Simulation summary

When neutral hydrogen in an interstitial position in BaCuN (P-1) (36-atom supercell, referenced to the pure elements) is calculated with r2SCAN+D4 (remark: doubtful: it includes the strain energy of another functional's geometry), the formation enthalpy is 0.17 eV.

We ran r2SCAN+D3(BJ)-ATM on Bi2Te3-type indium sesquitelluride and found that its DOS within ~0.4 eV of EF is 0.302 states/eV per atom.

We ran r²SCAN on Ti4WN5 (Fmmm) and found that its lattice parameter c is 21.26 Å, its ρ is 7.653 g/cm^3, its average nearest-neighbor distance ⟨dNN⟩ is 2.113 Å and its W–neighbour distance averaged over the 6 closest atoms is 2.141 Å.

When KGeF2Cl(010) (P2_1/m) (film thickness 5.9 Å) is calculated with r²SCAN, the ionization energy is 6.38 eV.

We ran PBEsol on a platinum atom occupying a cobalt lattice site in B2 cobalt monoaluminide (Pm-3m) (1/16 substitution) and found that its DOS within ~0.4 eV of EF is 0.559 states/eV per atom.

When the neutral gallium vacancy (site 1 of 3) in GaAlAsSb (Pmm2) (24-atom supercell, referenced to the pure elements) is calculated with PBEsol, the formation enthalpy is 0.86 eV.

When a tantalum atom occupying a calcium lattice site (16-fold site) in Ca3Pt2Ga9 (C2/m) (1/6 substitution) is calculated with PBEsol, the substitution energy E_sub is 3.11 eV.

When a palladium atom occupying a platinum lattice site (next to 6 Te) in Pt2Te3 (R-3m) (1/16 substitution) is calculated with PBEsol, the DOS within ~0.4 eV of EF is 0.334 states/eV per atom.